PBEsol+SOC run on Tl2ReCl2Br4 (C2/m), (110) surface, 11.5 Å film (remark: not the ground state) finished: net magnetization = 0.33 μB per atom
GGA-PBEsol run on HfPdSi(001) (Pnma, #62), 3.8 Å film finished: γ_surf = 2.43 J/m2
GGA-PBEsol run on Sn2Si7C (R3m, #160), neutral tin monovacancy (V_Sn) (next to 3 C and 1 Si), 40-atom cell finished: electronic density of states near the Fermi level (within about 0.4 eV) = 0.179 states/eV per atom
HSE06 run on Pb7SnSe8 (P-1, #2), neutral selenium monovacancy (V_Se) (site 3 of 4), 32-atom cell, from the pure elements (remark: doubtful) finished: defect formation enthalpy ΔHf = 2.39 eV
BLYP run on V2MoIr (Fm-3m), W substituting for V, 1 in 16 finished: electronic density of states near the Fermi level (within about 0.4 eV) = 1.251 states/eV per atom
r2SCAN+D3(BJ)+SOC run on Mg3Pt12Au (P4/mmm, #123), substitutional lithium on the magnesium site (Li_Mg) (site 1 of 2), 1 in 6 (remark: doubtful: it includes the strain energy of another functional's geometry) finished: ΔE_sub = 0.83 eV
GGA-PBEsol run on PtNi2Cu5 (Pbam, #55), substitutional zinc on the platinum site (Zn_Pt), 1 in 4 finished: electronic density of states near the Fermi level (within about 0.4 eV) = 0.754 states/eV per atom
MGGAC run on FeNi3S4 (P-43m, #215), neutral iron monovacancy (V_Fe), 32-atom cell (remark: doubtful) finished: electronic density of states near the Fermi level (within about 0.4 eV) = 0.538 states/eV per atom, spin polarization near the Fermi level = 62.72 %, total magnetic moment per cell = 4.018 Bohr magnetons, maximum spin magnetic moment on a single atom = 2.672 Bohr magnetons
SG4 run on LaBiO3 (R-3) finished: computed largest gap near EF = 2.820 eV, computed gap between the highest occupied and lowest unoccupied levels = 2.820 eV
r2SCAN+rVV10 run on TiMoSe4 (C2/m), sheet, 2 layers finished: work function Φ = 5.86 eV
r²SCAN run on InGa4AlAs2N4 (P1, #1) finished: mean bond length at the As site for 4-fold coordination = 2.477 Å
PET-MAD-S 1.6 (machine-learned potential) run on Pd2AgSb (Fm-3m, #225) finished: E_f = -0.30 eV atom⁻¹
GGA-PBEsol run on Pt2NiGe4 (R-3m, #166) finished: bulk modulus K = 143 GPa
GGA-PBEsol run on Ce2Pd2Cd(100) (P4/mbm, #127), 11.5 Å film finished: mean nearest-neighbour distance = 2.855 Å, film thickness (nucleus to nucleus) = 10.08 Å, shortest interatomic contact = 2.817 Å
GGA-PBEsol run on Cr2C(11-20) (R-3m, #166), 5.5 Å film finished: mean nearest-neighbour distance = 1.883 Å, film thickness (nucleus to nucleus) = 4.284 Å, shortest interatomic contact = 1.865 Å
rev-vdW-DF2 run on MgCuIn4 (I4/mcm, #140), neutral indium monovacancy (V_In), 24-atom cell finished: electronic density of states near the Fermi level (within about 0.4 eV) = 0.375 states/eV per atom
HSE06 run on MoCo2 (P63/mmc), (10-10) surface, 12.0 Å film finished: net magnetization = 1.36 μB per atom
SevenNet-0 (machine-learned potential) run on LiIO3 (P63) finished: E_f = -1.04 eV atom⁻¹; vs experiment: formation enthalpy -122.35 kcal/mol (298 K)
GGA-PBEsol run on InSbSe3, substitutional mercury on the indium site (Hg_In) in a sheet, 1 in 4 finished: ΔE_sub = 1.17 eV
r²SCAN run on Ca2Au4Ga3Sn (C222, #21), substitutional zinc on the gold site (Zn_Au) (site 3 of 3), 1 in 12 finished: cell parameter a = 6.245 Å, unit-cell edge length b = 6.307 Å, c = 10.74 Å, average distance from the dopant site to its 5 nearest neighbors = 2.628 Å, relative variation of the volume per atom = -0.413 %
r2SCAN+D3(BJ) run on La2SeF2Cl2 (R-3m, #166) finished: E_f = -3.38 eV atom⁻¹
SCAN+rVV10 run on RuIr4(110) (I4/m, #87), 8.5 Å film finished: work function Φ = 5.26 eV
LDA run on CaSiN2 (I-42d, #122) (remark: doubtful: it includes the strain energy of another functional's geometry) finished: E_f = -1.81 eV atom⁻¹
BEEF-vdW run on TiNb2Ge (Cmcm, #63) finished: electronic density of states near the Fermi level (within about 0.4 eV) = 0.842 states/eV per atom